{"compound": "WSi", "space_group": "P213", "method": "r2SCAN", "formation energy [eV/atom]": -0.15}
{"compound": "cubic mercury chromite", "space_group": "Fd-3m", "system": "(210) surface", "method": "r2SCAN", "surface energy [J/m2]": 1.44}
{"compound": "Sc3SnO", "space_group": "P4/mbm", "system": "(001) surface", "method": "r2SCAN", "surface energy [J/m2]": 1.08}
{"compound": "orthorhombic TaRhGa", "space_group": "Pnma", "method": "r2SCAN", "formation energy [eV/atom]": -0.41}
{"compound": "tetragonal NiGaCrO4", "space_group": "P4_122", "method": "r²SCAN+U", "magnetic moment [μB/atom]": 0.00}
{"compound": "orthorhombic PtGeSe", "space_group": "Pca2_1", "method": "Boltzmann equation in r²SCAN", "share of the lattice thermal conductivity that is tunnelling between modes at 300 K by the Boltzmann equation in r2SCAN [%]": 0.45, "ratio of the best direction's lattice thermal conductivity to the worst's at 300 K by the Boltzmann equation in r2SCAN": 1.40, "lattice thermal conductivity in its worst direction at 300 K by the Boltzmann equation in r2SCAN [W/(m K)]": 12.29, "mean width of the phonons, as a share of their frequency, in r2SCAN at 300 K [%]": 0.3, "mean lattice thermal conductivity in r2SCAN at 300 K [W/(m K)]": 15.02}
{"compound": "Zr3In", "space_group": "P63/mmc", "system": "(20-21) surface", "method": "r2SCAN", "surface energy [J/m2]": 1.65}
{"compound": "tetragonal MgZn3Se4", "space_group": "I-42m", "method": "r2SCAN", "bulk modulus [GPa]": 61}